[HSE06 on r²SCAN geometries] amorphous In-Ga oxide (In:Ga = 3:1), O atom (bonded to 3 In; 3.63 Å from the defect) at interstitial H (charge +1; as a hydroxyl; nearest metals In at 2.7 Å, In at 2.7 Å, In at 2.8 Å, In at 2.9 Å and In at 3.0 Å) (remark: such values missed their lab check; a learned potential made the glass; includes a lasting rearrangement of the glass): C_Q(¹⁷O) = 4.10 MHz
[HSE06 on r²SCAN geometries] amorphous In-Zn oxide (In:Zn = 2:1), O atom (bonded to 3 In and 1 Zn; 2.87 Å from the defect) (the higher in coupling of 2 such) at interstitial H (charge -1; as H on metal; nearest metals In at 1.8 Å, In at 2.0 Å, Zn at 2.9 Å, Zn at 3.1 Å and In at 3.4 Å) (remark: such values missed their lab check; a learned potential made the glass; usually not the lowest form at this charge): C_Q(¹⁷O) = 2.60 MHz
[r2SCAN meta-GGA] a-Ga-Zn-O (cation ratio Ga:Zn = 1:1), O atom (bonded to 1 Ga and 2 Zn; 3.44 Å from the defect) at interstitial H (charge -1; as H on metal; nearest metals Zn at 1.6 Å, Zn at 1.6 Å, Ga at 2.7 Å, Ga at 3.0 Å and Ga at 3.4 Å) (remark: such values missed their lab check; a learned potential made the glass; usually not the lowest form at this charge; includes a lasting rearrangement of the glass): C_Q(¹⁷O) = 5.27 MHz, η (EFG) = 0.52
[LAK on r²SCAN geometries] a-In-Zn-O (cation ratio In:Zn = 1:2), O atom (neighbours Zn at 1.99 Å (which has 4 O), Zn at 2.02 Å (3 O), In at 2.08 Å (4 O), Zn at 2.20 Å (4 O); 2.52 Å from the defect) at an O vacancy holding one H (charge +1; as H on metal; the missing O was bonded to 1 In and 3 Zn; nearest metals Zn at 1.7 Å, In at 1.9 Å, Zn at 2.2 Å, Zn at 2.7 Å and In at 3.3 Å) (remark: such values missed their lab check; a learned potential made the glass): C_Q(¹⁷O) = -1.94 MHz, η (EFG) = 0.71
[LAK on r²SCAN geometries] amorphous In-Ga-Zn oxide (In:Ga:Zn = 1:3:6), O atom (bonded to 2 In and 2 Zn; 2.72 Å from the defect) (the lower in coupling of 2 such) at an O vacancy holding two H (charge 0; as two H on metals; the missing O was bonded to 3 In and 1 Zn; nearest metals Zn at 2.3 Å, In at 2.3 Å, In at 2.4 Å, In at 2.5 Å and In at 3.0 Å) (remark: such values missed their lab check; a learned potential made the glass): C_Q(¹⁷O) = -1.67 MHz
[r²SCAN with semicore states] a-InGaZnO (In:Ga:Zn = 1:4:1), O atom (bonded to 2 Ga and 1 Zn at 1.85 to 1.92 Å), pristine structure from quench run 4 (remark: such values missed their lab check; a learned potential made the glass): C_Q(¹⁷O) = 4.94 MHz
[LAK on r²SCAN geometries] a-InGaZnO (In:Ga:Zn = 3:2:1), O atom (bonded to 4 In at 2.09 to 2.25 Å), pristine structure from quench run 6 (remark: such values missed their lab check; a learned potential made the glass): C_Q(¹⁷O) = -1.56 MHz
[LAK on r²SCAN geometries] a-Ga-Zn-O (cation ratio Ga:Zn = 5:1), O atom (bonded to 3 Ga; 3.25 Å from the defect) at an O vacancy with one H 3.9 Å away (charge -1; as H on metal; the missing O was bonded to 2 Ga and 2 Zn; the metals nearest to the vacant site are Ga at 1.4 Å, Ga at 1.7 Å, Ga at 2.1 Å, Ga at 3.0 Å and Ga at 3.6 Å) (remark: such values missed their lab check; a learned potential made the glass; metals trap two of the electrons; the sign means little, as η is near 1): C_Q(¹⁷O) = -4.03 MHz
[r2SCAN meta-GGA] a-In-Ga-O (cation ratio In:Ga = 1:2), O atom (bonded to 1 In and 3 Ga; to 1 In and 2 Ga without the defect; 2.65 Å from the defect) at an O vacancy (charge +2; the missing O was bonded to 3 Ga; nearest metals Ga at 1.8 Å, Ga at 2.1 Å, Ga at 2.8 Å, In at 3.1 Å and Ga at 3.5 Å) (remark: such values missed their lab check; a learned potential made the glass; the sign means little, as η is near 1): C_Q(¹⁷O) = -1.88 MHz, η (EFG) = 0.97
[r2SCAN meta-GGA] a-InGaZnO (In:Ga:Zn = 5:1:3), O atom (bonded to 2 In, 1 Ga and 1 Zn; 2.46 Å from the defect) at an O vacancy with one H 3.0 Å away (charge -1; as H on metal; the missing O was bonded to 1 Ga and 2 Zn; the metals nearest to the vacant site are Ga at 1.6 Å, Zn at 1.7 Å, Zn at 2.0 Å, Zn at 3.0 Å and Zn at 3.2 Å) (remark: such values missed their lab check; a learned potential made the glass; it may ionize in a larger cell; metals trap two of the electrons, and in HSE06 such forms are almost never as stable as charge +1; the sign means little, as η is near 1): C_Q(¹⁷O) = -2.41 MHz, η (EFG) = 0.97
[r2SCAN meta-GGA] a-In-Zn-O (cation ratio In:Zn = 5:1), O atom (bonded to 3 In and 1 Zn; 2.56 Å from the defect) at an O vacancy holding one H (charge -1; as H on metal; the missing O was bonded to 3 In; nearest metals In at 1.9 Å, In at 2.0 Å, In at 3.4 Å, In at 3.5 Å and Zn at 3.5 Å) (remark: such values missed their lab check; a learned potential made the glass; it may ionize in a larger cell; metals trap two of the electrons, and in HSE06 such forms are almost never as stable as charge +1): C_Q(¹⁷O) = -1.46 MHz, η (EFG) = 0.44
[LAK on r²SCAN geometries] amorphous In-Ga-Zn oxide (In:Ga:Zn = 3:1:1), O atom (bonded to 3 In and 1 Ga at 1.89 to 2.40 Å), defect-free, quenched sample 6 (remark: such values missed their lab check; a learned potential made the glass): C_Q(¹⁷O) = -2.94 MHz
[LAK on r²SCAN geometries] a-In-Ga-O (cation ratio In:Ga = 1:5), O atom (bonded to 3 Ga at 1.86 to 1.88 Å) (the highest in coupling of 3 such), pristine structure from quench run 4 (remark: such values missed their lab check; a learned potential made the glass): C_Q(¹⁷O) = 6.31 MHz
[r2SCAN meta-GGA] amorphous In-Ga-Zn oxide (In:Ga:Zn = 1:1:2), O atom (bonded to 2 In and 2 Zn; 3.20 Å from the defect) at an O vacancy holding one H (charge -1; as H on metal; the missing O was bonded to 2 In and 2 Zn; nearest metals Zn at 1.7 Å, Zn at 2.0 Å, In at 2.1 Å, In at 2.1 Å and In at 3.1 Å) (remark: such values missed their lab check; a learned potential made the glass; it may ionize in a larger cell; metals trap two of the electrons, and in HSE06 such forms are almost never as stable as charge +1; the sign means little, as η is near 1): C_Q(¹⁷O) = 1.95 MHz, η (EFG) = 0.95
[r2SCAN meta-GGA] a-In-Zn-O (cation ratio In:Zn = 1:5), O atom (bonded to 4 Zn; 2.59 Å from the defect) at an O vacancy holding one H (charge -1; as H on metal; the missing O was bonded to 4 Zn; nearest metals Zn at 1.7 Å, Zn at 1.8 Å, Zn at 1.9 Å, Zn at 2.1 Å and Zn at 3.2 Å) (remark: such values missed their lab check; a learned potential made the glass; it may ionize in a larger cell; metals trap two of the electrons, and in HSE06 such forms are almost never as stable as charge +1; the sign means little, as η is near 1): C_Q(¹⁷O) = -2.26 MHz, η (EFG) = 0.92
[r²SCAN with semicore states] a-InGaZnO (In:Ga:Zn = 5:1:6), O atom (bonded to 2 In and 2 Zn at 2.00 to 2.50 Å), pristine structure from quench run 6 (remark: such values missed their lab check; a learned potential made the glass): C_Q(¹⁷O) = 2.29 MHz
[LAK on r²SCAN geometries] a-Ga-Zn-O (cation ratio Ga:Zn = 1:5), O atom (bonded to 4 Zn; 3.28 Å from the defect) at an O vacancy (charge +2; the missing O was bonded to 1 Ga and 3 Zn; nearest metals Ga at 2.0 Å, Zn at 2.1 Å, Zn at 2.6 Å, Zn at 2.7 Å and Ga at 3.2 Å) (remark: such values missed their lab check; a learned potential made the glass): C_Q(¹⁷O) = -2.03 MHz
[LAK on r²SCAN geometries] a-InGaZnO (In:Ga:Zn = 2:1:3), O atom (bonded to 2 In and 2 Zn; to 1 In and 2 Zn without the defect; 2.99 Å from the defect) at an O vacancy (charge 0; the missing O was bonded to 1 In and 3 Zn; nearest metals In at 1.4 Å, Zn at 1.9 Å, Zn at 2.0 Å, Zn at 2.2 Å and Zn at 3.2 Å) (remark: such values missed their lab check; a learned potential made the glass): C_Q(¹⁷O) = 4.15 MHz
[r2SCAN meta-GGA] a-InGaZnO (In:Ga:Zn = 2:3:1), O atom (bonded to 1 In and 2 Ga; 2.85 Å from the defect) at interstitial H (charge -1; as a hydroxyl; nearest metals Ga at 2.4 Å, Ga at 2.8 Å, Zn at 2.8 Å, In at 2.9 Å and In at 3.1 Å) (remark: such values missed their lab check; a learned potential made the glass; it may ionize in a larger cell; metals trap two of the electrons, and in HSE06 such forms are almost never as stable as charge +1; includes a lasting rearrangement of the glass): C_Q(¹⁷O) = 5.49 MHz, η (EFG) = 0.39
[r2SCAN meta-GGA] a-InGaZnO (In:Ga:Zn = 1:1:4), O atom (bonded to 2 In and 2 Zn; 3.36 Å from the defect) at an O vacancy (charge 0; the missing O was bonded to 2 In and 2 Zn; nearest metals In at 1.5 Å, Zn at 1.8 Å, Zn at 2.2 Å, Ga at 3.0 Å and In at 3.1 Å) (remark: such values missed their lab check; a learned potential made the glass): C_Q(¹⁷O) = 1.42 MHz, η (EFG) = 0.71
[HSE06 on r²SCAN geometries] amorphous In-Ga-Zn oxide (In:Ga:Zn = 2:1:1), O atom (bonded to 2 In and 1 Ga; 3.85 Å from the defect) at an O vacancy with one H 3.7 Å away (charge -1; as H on metal; the missing O was bonded to 1 In, 1 Ga and 1 Zn; the metals nearest to the vacant site are In at 2.2 Å, In at 2.6 Å, Ga at 3.3 Å, Zn at 3.6 Å and Ga at 3.8 Å) (remark: such values missed their lab check; a learned potential made the glass; it may ionize in a larger cell; metals trap two of the electrons, and in HSE06 such forms are almost never as stable as charge +1; includes a lasting rearrangement of the glass): C_Q(¹⁷O) = 5.04 MHz
[r2SCAN meta-GGA] a-InGaZnO (In:Ga:Zn = 1:2:1), O atom (bonded to 1 In and 2 Ga; 3.17 Å from the defect) at interstitial H (charge -1; as a hydroxyl; nearest metals In at 2.6 Å, In at 2.6 Å, Ga at 2.7 Å, Ga at 2.8 Å and Ga at 3.0 Å) (remark: such values missed their lab check; a learned potential made the glass; metals trap two of the electrons, and in HSE06 such forms are almost never as stable as charge +1; includes a lasting rearrangement of the glass): C_Q(¹⁷O) = 5.79 MHz, η (EFG) = 0.48
[HSE06 on r²SCAN geometries] a-In-Ga-O (cation ratio In:Ga = 2:1), O atom (bonded to 2 In and 1 Ga; 2.70 Å from the defect) at interstitial H (charge -1; as a hydroxyl; nearest metals Ga at 2.4 Å, In at 2.5 Å, In at 2.7 Å, In at 2.9 Å and In at 3.0 Å) (remark: such values missed their lab check; a learned potential made the glass; the structure isn't a minimum in HSE06; it may ionize in a larger cell; metals trap two of the electrons, and in HSE06 such forms are almost never as stable as charge +1): C_Q(¹⁷O) = 4.67 MHz
[HSE06 on r²SCAN geometries] a-InGaZnO (In:Ga:Zn = 2:1:2), O atom (bonded to 2 In and 1 Zn; 1.70 Å from the defect) at interstitial H (charge -1; as a hydroxyl; nearest metals Ga at 2.3 Å, Zn at 2.4 Å, In at 2.9 Å, Zn at 3.1 Å and In at 3.3 Å) (remark: such values missed their lab check; a learned potential made the glass; the structure isn't a minimum in HSE06; metals trap two of the electrons, and in HSE06 such forms are almost never as stable as charge +1; includes a lasting rearrangement of the glass; the sign means little, as η is near 1): C_Q(¹⁷O) = 3.91 MHz
[HSE06 on r²SCAN geometries] a-InGaZnO (In:Ga:Zn = 10:1:1), O atom (bonded to 3 In and 1 Zn; 3.63 Å from the defect) at an O vacancy holding two H (charge +2; as one H on metal and a hydroxyl; the missing O was bonded to 2 In and 1 Ga; nearest metals Ga at 1.8 Å, In at 2.0 Å, In at 2.3 Å, In at 3.2 Å and In at 3.5 Å) (remark: such values missed their lab check; a learned potential made the glass): C_Q(¹⁷O) = -4.43 MHz
[r2SCAN meta-GGA] a-Ga-Zn-O (cation ratio Ga:Zn = 1:2), O atom (neighbours Ga at 1.83 Å (which has 5 O), Zn at 1.92 Å (4 O), Zn at 1.93 Å (3 O); 2.93 Å from the defect) at an O vacancy (charge 0; the missing O was bonded to 1 Ga and 3 Zn; nearest metals Zn at 1.4 Å, Zn at 1.8 Å, Zn at 1.8 Å, Ga at 3.2 Å and Zn at 3.2 Å) (remark: such values missed their lab check; a learned potential made the glass; includes a lasting rearrangement of the glass): C_Q(¹⁷O) = 3.53 MHz, η (EFG) = 0.21
[LAK on r²SCAN geometries] a-In-Ga-O (cation ratio In:Ga = 1:1), O atom (bonded to 1 In and 2 Ga at 1.89 to 2.11 Å), pristine structure from quench run 8 (remark: such values missed their lab check; a learned potential made the glass): C_Q(¹⁷O) = -2.63 MHz
[r2SCAN meta-GGA] amorphous Ga2O3, O atom (bonded to 3 Ga; 2.43 Å from the defect) at an O vacancy holding two H (charge +2; as one H on metal and a hydroxyl; the missing O was bonded to 3 Ga; nearest metals Ga at 1.9 Å, Ga at 2.3 Å, Ga at 2.5 Å, Ga at 2.7 Å and Ga at 2.9 Å) (remark: such values missed their lab check; a learned potential made the glass): C_Q(¹⁷O) = 4.99 MHz, η (EFG) = 0.53
[HSE06 on r²SCAN geometries] amorphous InGaZnO4, O atom (bonded to 1 In, 1 Ga and 1 Zn; 3.24 Å from the defect) at an O vacancy holding one H (charge -1; as H on metal; the missing O was bonded to 3 In and 1 Zn; nearest metals In at 1.7 Å, Zn at 1.7 Å, In at 2.1 Å, In at 2.5 Å and Ga at 3.6 Å) (remark: such values missed their lab check; a learned potential made the glass; it may ionize in a larger cell; metals trap two of the electrons, and in HSE06 such forms are almost never as stable as charge +1): C_Q(¹⁷O) = 4.72 MHz
[HSE06 on r²SCAN geometries] a-InGaZnO (In:Ga:Zn = 3:1:2), O atom (bonded to 3 In and 1 Zn; 3.69 Å from the defect) at an O vacancy (charge +2; the missing O was bonded to 2 In and 1 Zn; nearest metals Zn at 2.2 Å, In at 2.3 Å, In at 2.4 Å, Zn at 2.7 Å and In at 3.0 Å) (remark: such values missed their lab check; a learned potential made the glass; includes a lasting rearrangement of the glass): C_Q(¹⁷O) = -1.54 MHz